Task: estimate the r2SCAN meta-GGA result for chlorine at the Σ5 (310)[001] symmetric tilt grain boundary in fcc iridium (one solute per 0.94 nm² of boundary area) (remark: not checked against measurements).
Answer: free-surface segregation energy from a substitutional site in bulk Ir (negative if bound) (solute left where the cleavage finds it) -6.34 eV